Simulation summary

compound  symmetry  system  functional  remark  b(¹⁸³W) (hyperfine tensor with A∥ = a + 2b) [MHz]
monoclinic hafnium oxide  -  W_Hf-Sn_Hf complex, charge 0, spin 1, about C1 symmetry, nucleus: W with 7 O at 2.02 to 2.19 Å, part of the defect and with the most spin  HSE06  transition-metal guests' couplings missed their lab check; the orbital term is left out, and may be large; the isotropic part lacks core polarization; in a test radical the isotropic part was over 25% off the all-electron value  -9.62
ordered Hf₀.₅Zr₀.₅O₂  Pc, #7  W_Hf-Al_Zr complex, polar orthorhombic phase, Hf and Zr in alternate (001) planes, charge +2, spin 1/2, about C1 symmetry, nucleus: W with 7 O at 1.83 to 2.20 Å, part of the defect, 3.27 Å from the atom with the most spin  DD-PBE0 on HSE06 geometries  transition-metal guests' couplings missed their lab check; the isotropic part lacks core polarization  0.20
monoclinic IGZO  P2/m, #10  W_In-Li_Zn complex, Ga and Zn ordered in rows, charge +1, spin 1/2, on the In site with 6 O at a mean 2.19 Å, about C1 symmetry, nucleus: W with 6 O at 1.85 to 2.08 Å, part of the defect and with the most spin  r2SCAN on HSE06 geometries  transition-metal guests' couplings missed their lab check; sensitive to the k-mesh; the orbital term is left out, and may be large; the isotropic part lacks core polarization; in a test radical the isotropic part was over 25% off the all-electron value  -28.3